First-principles data

When the third intermediate in the aqueous cleavage of the Si-N bond of Si(NH2)2F-N(SiH3)2 (a cluster model of silicon nitride) by water (helped by H3PO4) (3 further explicit waters, etchant at 1 mol/L, associative path; at this point: adduct) is calculated with ωB97M-V/SMD//B3LYP-D4, the WBI of the Si–N bond to the leaving group is 0.70, the partial charge on the central Si from IAO population analysis is 1.84 e, the IAO charge on the leaving N is -1.35 e and the Wiberg bond order (WBO) of the new silicon–oxygen bond is 0.76. We ran hybrid DFT (HSE06) on a Cr-on-Si substitution (Cr_Si) in β-trisilicon tetranitride [P6_3/m, no. 176] (charge -1, spin 3/2, about Cs symmetry, nucleus: Si with 4 N at 1.66 to 1.74 Å, 2.97 Å from the atom with the most spin, mean of 2 alike) (remark: the isotropic part lacks core polarization) and found that its A_iso(²⁹Si) is -6.37 MHz and its anisotropic HF interaction constant b for ²⁹Si (defined by A∥ = a + 2b) is 0.47 MHz. When RP Sr5Ti4O13 (film orientation: (001), biaxial strain: +0.5%, SG: C2/c, axes: ideal RP cell, a ≤ b, T: 0 K, single domain, constant strain) is calculated with DFT (LDA) (remark: the same calculation in r2SCAN+rVV10 missed its lab check; functionals disagree on whether it's polar), the large-signal out-of-plane permittivity over ±1 MV/cm is 42.3, the induced out-of-plane polarisation at a field of 1 MV/cm is 3.65 μC/cm2 and the energy stored per unit volume at a through-thickness field of 1 MV/cm is 1.83 J/cm³. We ran DFT (r2SCAN) on an O atom (bonded to 2 In and 1 Ga; to 2 In, 1 Ga and 1 Zn without the defect; 2.91 Å from the defect) at an O vacancy holding one H (charge -1; as H on metal; the missing O was bonded to 1 Ga and 2 Zn; nearest metals Ga at 1.8 Å, Zn at 2.1 Å, Zn at 2.6 Å, In at 2.9 Å and Ga at 3.1 Å) in low-density non-crystalline InGaZnO4 (mass density 5.53 g/cm³) (remark: such values missed their lab check; a learned potential made the glass; the structure isn't a minimum in HSE06; it may ionize in a larger cell; metals trap two of the electrons, and in HSE06 such forms are almost never as stable as charge +1; includes a lasting rearrangement of the glass) and found that its ¹⁷O C_Q is 5.22 MHz and its η (EFG) is 0.65. We ran DFT (PBEsol) on the band of the antisymmetric Si-Cl stretch of Cl bonded to Si (one mode per cell) at the reacting site after the step SiHCl3(g) → SiHCl2* + Cl* (at two bonded surface atoms (bare Si and bare Si)) on otherwise H-covered Si(110) (1.3 nm² cell) (remark: not checked against measurements; the product may have lower forms) and found that its IIR per cell (E ⊥ surface) is 0.6 km/mol. We ran r2SCAN + T-matrix and Boltzmann transport on a Ba-on-Si substitution (Ba_Si) in 4H-carborundum (4H structure, k site of the Si sublattice, defect charge -2, 1e20 defects per cm³, phonon-carrier scattering excluded, isotropic average) (remark: this method missed its lab check on dopants that give free carriers; the defect's scattering is probably a little low) and found that its phonon thermal conductivity at 300 K with mean free paths limited to 20 nm by boundary scattering is 23.4 W m⁻¹ K⁻¹, its phonon thermal conductivity at 300 K with mean free paths limited to 100 nm by boundary scattering is 47.1 W m⁻¹ K⁻¹ and its phonon thermal conductivity at 300 K with mean free paths limited to 1000 nm by boundary scattering is 71.2 W m⁻¹ K⁻¹. We ran HSE06 on r2SCAN+rVV10 geometries on AlN with dual cation substitution by Ca (12.5%) and Ti (12.5%) in the layered-hexagonal (h-BN-type) phase, layers held planar (no applied stress, one SQS realization with cell contents Al36Ca6Ti6N48) (remark: not checked against measurements) and found that its E − Ewz is 167.0 meV per formula unit. When a C atom (bonded to 2 H, N and C; one of 2 alike) of intact adsorbed SiMe3(NEt2) on bare Ru(0001) slab (surface coverage 0.99 nm⁻²) is calculated with PBEsol ΔSCF on r2SCAN+rVV10 geometries (remark: its lab check passed, but had no case like this), the carbon 1s electron binding energy below the Fermi level after calibration against a single experimental peak is 285.63 eV. We ran RPBE//PBE0-D3(BJ) on the gas-phase reaction SiH2(CH3)2 → SiHCH3 + CH4 (remark: the same calculation in ωB97M-V missed its lab check on main-group barriers) and found that its ΔH‡(298 K), single step is 274.1 kJ mol⁻¹. When the post-reaction complex of the ligand exchange AlH(CH3)2 + SiCl4 → AlH(CH3)Cl + SiCl3CH3 in the gas phase (multiplicity: singlet) is calculated with ωB97X-D3(BJ), the r_Si–C (bond formed during the reaction) is 1.83 angstrom and the Mayer bond order of the new Si–C bond made by the reaction is 1.21. When one Ag atom on suspended single-layer 1H-WS2 with a vacancy cluster of one W plus its six nearest-neighbour S atoms is calculated with HSE06+rVV10 on r2SCAN+rVV10 geometries (remark: the same calculation in r2SCAN+rVV10 missed its lab check; the empty opening is metastable), the adsorption energy at the most stable site, relative to the isolated atom (positive = bound) is 4.71 eV and the energy at the global minimum site vs. adatom on the pristine sheet is -4.14 eV. When Al substituting for Si at the coincidence interface of tetragonal WSi2(110) with Ti-terminated TiN(111) (one solute per 0.71 nm² of interface, lattice-matched at 4:9 surface cells with a 0.2° twist, mismatch strain of 1.2% and 0.4% taken up by TiN) is calculated with RPBE (remark: the same calculation in r2SCAN missed its lab check; an idealized interface, with no sites tried inside the TiN; the conductor would break within itself first), the Δ(2γ_int) per solute atom in the Rice-Wang model, solute on the WSi2 fracture surface (negative = embrittling) is -0.22 eV. We ran optB88-vdW//rev-vdW-DF2 on the reaction Ir(MeCp)(chd)* → Ir(cyclo[CH2CHCHCHCHCH])(MeCp)* + H* on Ir(111) precovered with 1.2 (MeCp) per nm² (1.61 nm² cell, chd: 1,3-cyclohexadiene) (remark: the same calculation in rev-vdW-DF2 missed its lab check on clean surfaces' barriers; any barrier to entering the layer is left out) and found that its TS energy vs. gas-phase reactant is -0.48 eV. When the gas-phase dissociative ionization e⁻ + AlMe(NMe2) → AlMe⁺ + NMe2 + 2 e⁻ is calculated with ωB97M-V//ωB97X-D3(BJ) (remark: not checked against measurements), the thermochemical threshold at 0 K is 9.95 eV. When Ti on Hf's site in HfZrO4 [Pc] (polar orthorhombic phase, Hf and Zr in alternate (001) planes, charge -1, spin 1/2, about C1 symmetry, nucleus: Ti with 7 O at 2.03 to 2.42 Å, part of the defect and with the most spin) is calculated with DD-PBE0 on HSE06 geometries (remark: transition-metal guests' couplings missed their lab check; the orbital term is left out, and may be large), the titanium-47 axial hyperfine parameter b, defined by A∥ = a + 2b is 17.9 MHz. When the etch step (*O)2SiF2 + PF5(g) → (*O)SiF3 + *OPF4 (PF5 breaking the Si-O back bond) on α-quartz SiO2(0001) with 9.7 geminal silanols per nm² (1.44 nm² cell) is calculated with HSE06-D3(BJ)//r2SCAN+rVV10 (remark: r2SCAN+rVV10 missed its lab check on barriers), the Ea (from the adsorbed state) is 3.18 eV, the transition-state energy relative to the separated reactants is 2.79 eV, the reverse barrier is 0.53 eV and the overall Ea (max. rise from any state to a later state) is 3.18 eV. When electron-impact fragmentation of free [LiCl]2 into the LiCl⁺ cation and the LiCl⁻ anion is calculated with r2SCAN-D4//ωB97X-D3(BJ) (remark: not checked against measurements), the thermochemical threshold at 0 K is 11.17 eV. We ran transition-state theory on rev-vdW-DF2//r2SCAN+rVV10 (no better than guessing on published processes) on the initial uptake of (benzene)(1,3-cyclohexadiene)ruthenium after the inhibitor bis(dimethylamino)dimethylsilane (100 Pa; a layer with a one-molecule gap in each cell wherever it stays) on bare TiN(100) compared with a-Si3N4 terminated by 4.3 NH2 and 4.3 NH groups per nm² (precursor partial pressure 10 Pa) (remark: this method missed its lab check on sticking probabilities; first steps on ideal surfaces, not a film's selectivity; one patch of a glass that a learned potential made; the limits are for a further step that takes 1 s or no time; the slab has a lower form; this approach missed its lab check on selectivity; uptake on Si3N4 may be too low; uptake on TiN(100) is rough) and found that its log₁₀ of uptake rate on TiN(100) over Si3N4 (lower limit, 150 °C) is 16.0, its log₁₀ of uptake rate on TiN(100) over Si3N4 (lower limit, 250 °C) is 13.8, its log₁₀ of uptake rate on TiN(100) over Si3N4 (lower limit, 350 °C) is 12.1, its upper bound of the log10 uptake-rate ratio of TiN(100) to Si3N4 at 150 °C is 21.7, its upper bound of the log10 uptake-rate ratio of TiN(100) to Si3N4 at 250 °C is 21.2 and its upper bound of the log10 uptake-rate ratio of TiN(100) to Si3N4 at 350 °C is 19.5. We ran DFT (LDA) on wurtzite-type AlN with indium substituted on 33.3% of the cation sites ((0001) thin film under -2% biaxial strain, one quasirandom Al32In16N48 supercell, monodomain state) (remark: not checked against measurements) and found that its elastic constant C11 is 349 GPa, its elastic constant C12 is 156 GPa, its elastic constant C13 is 114 GPa, its elastic constant C33 is 379 GPa and its elastic constant C44 is 79 GPa. We ran ωB97M-V/SMD//B3LYP-D4 with no outer waters on the aqueous conversion of [Cu(S2O3)(H2O)3] (square pyramidal, doublet, ligand bound by 1 S and 1 sulfuryl O) to [Cu(S2O3)(H2O)5] (octahedral, doublet, ligand bound by 1 S) (balanced by liquid water; ligand, in any protonation state: thiosulfate) (remark: not checked against measurements) and found that its standard Gibbs energy difference (products − reactants) at 25 °C is 20.7 kJ mol⁻¹. When a Zn atom (bonded to 5 O; 3.16 Å from the defect) at an O vacancy (charge +2; the missing O was bonded to 1 In, 1 Ga and 1 Zn; nearest metals Ga at 2.3 Å, Zn at 2.4 Å, In at 2.5 Å, Ga at 2.7 Å and Zn at 3.2 Å) in amorphous oxide with a metal composition of In:Ga:Zn = 1:3:6 is calculated with LAK on r2SCAN geometries (remark: such values missed their lab check; a learned potential made the glass), the ⁶⁷Zn NMR quadrupolar coupling parameter C_Q is 17.2 MHz. When a Sn-on-B substitution (Sn_B) in cubic boron nitride (charge state +1, free-carrier scattering neglected) is calculated with PBEsol (partly with r2SCAN force constants) + T-matrix and Boltzmann transport (remark: the same calculation in r2SCAN missed its lab check on dopants that give free carriers; the defect's scattering is probably a little low; from a small supercell, whose images affect the defect strongly), the defect concentration nd that lowers κL by 10% at 300 K is 2.5e+18 per cm³ and the defect concentration nd that lowers κL by 50% at 300 K is 4.8e+19 per cm³. When Al(CH3CH(CH3)O)I2 adsorbed on Al-terminated γ-TiAl(110) is calculated with rev-vdW-DF2 (remark: some starts fell apart, so it may be short-lived), the intramolecular C–O bond length of the adsorbed species is 1.47 angstrom and the largest Al-I bond length inside the adsorbate is 2.72 angstrom. We ran rev-vdW-DF2//r2SCAN+rVV10 on hydroxylated monoclinic ZrO2 (-111) slab, 4.5 bridging OH per nm², 3.0 OH per nm² replaced by F (periodic surface cell, 1.33 nm² in area) and found that its ΔV_vac relative to the unmodified surface, referenced to the bulk-like potential in the slab interior is 0.40 eV. When interstitial hydrogen in amorphous Ga2O3 (charge state +1, H forms a hydroxyl on an O with two Ga neighbours (2.01, 2.07 Å), nearest other O 2.2 Å from H) is calculated with DFT (r2SCAN) (remark: a learned potential made the glass; this method's wavenumbers just missed their lab check), the O-H stretching mode frequency (harmonic) is 3615 cm^-1, the r(O–H) is 0.974 angstrom and the net atomic charge of H from Bader analysis is 0.61 e. We ran optB86b-vdW on an antiparallel SnSe2 bilayer undergoing an interlayer translation from the AbC AcB to the AbC BaC registry (stacking sequence read from the bottom up, capital letters denote anions) (remark: not checked against measurements) and found that its a (constrained to the monolayer lattice constant aML) is 3.831 angstrom, its change in the electrostatic potential step (top vacuum minus bottom vacuum) is -60.0 mV, its reversible 2D polarisation P⊥ (half the absolute change in perpendicular dipole moment per unit area) is 0.266 pC/m, its 2D elastic coefficient C11 for an individual layer is 62.9 N/m and its 2D elastic coefficient C12 for an individual layer is 15.0 N/m. When one F atom filling a monovacancy 1.2 Å beneath the Cu(110) surface (optimized geometry has F off its nominal site) is calculated with RPBE on rescaled rev-vdW-DF2 geometries (remark: the same calculation in rev-vdW-DF2 missed its lab check on pure metals), the substitution energy of F for Cu (F referenced to gas-phase HF minus ½ H2, Cu to solid Cu) is 0.50 eV and the energy of segregation from the corresponding site 3.7 Å deep to this site (negative if favorable) is -1.58 eV. We ran ωB97M-V/SMD//B3LYP-D4 on the aqueous cleavage of the Si-N bond of Si(CH3)(NH2)2-NHSiH3 (a cluster model of SiCN) by H3PO4 (3 further explicit waters, etchant at 1 mol/L, associative path) (remark: this method missed its lab check; probably overstates the barrier, as another protonated group would leave first; ωB97M-V's Si-N barriers are far below those from measured etch rates) and found that its gas-phase electronic energy component of the Gibbs free energy of activation at 25 °C is 162.8 kJ mol⁻¹, its continuum solvation correction ΔΔG_solv to the free-energy barrier at 25 °C is -97.5 kJ mol⁻¹, its zero-point energy contribution to the Gibbs free energy of activation at 25 °C is -6.5 kJ mol⁻¹, its thermal enthalpy term ΔH‡_therm of the Gibbs energy of activation at 25 °C is -4.8 kJ mol⁻¹ and its contribution of the entropy of activation to ΔG‡ at 25 °C (−TΔS‡) is 8.6 kJ mol⁻¹. We ran r2SCAN with semicore states on an O atom (bonded to 3 In and 1 Zn at 2.07 to 2.34 Å) in amorphous oxide with a metal composition of In:Ga:Zn = 4:1:1 (defect-free, melt-quenched sample 4) (remark: such values missed their lab check; a learned potential made the glass; the sign means little, as η is near 1) and found that its ¹⁷O C_Q is 3.60 MHz. We ran r2SCAN+rVV10 on the etch step *AlCl + *O + HF(g) + H2O(g) → *AlCl-F + *O-H + H2O(g) (HF splitting its H-F bond over AlCl and O, with H2O as the proton's relay) on chlorinated (0001) surface of α-Al2O3 bearing 5.1 terminal chlorine atoms and 5.1 bridging OH groups per square nanometer (simulation box with 1.37 nm² in-plane area) and found that its vacuum-aligned HOMO level of the starting slab is -8.77 eV, its lowest unoccupied level of the slab relative to the vacuum level before reaction is -2.81 eV, its highest occupied energy level of the slab relative to vacuum after the reaction step and removal of any gaseous product is -8.73 eV and its E_LUMO of the reacted slab (E_vac = 0, any gas product removed) is -2.90 eV. When rock-salt zirconium mononitride is calculated with RPBE//rev-vdW-DF2 (remark: not checked against measurements), the formation energy from the elements is -1.54 eV atom⁻¹. In the lab, it shows a formation enthalpy of -87 kcal/mol (298 K). We ran rev-vdW-DF2//r2SCAN+rVV10 on bis(ethylcyclopentadienyl)ruthenium adsorbed on a full inhibitor layer of HCOOH (bound by HCOOH → CHO2* + ½ H2; 5.6 per nm²) on bare TiN(100) (1.78 nm² cell) (remark: not checked against measurements) and found that its molecular adsorption energy (negative if bound) is -0.71 eV.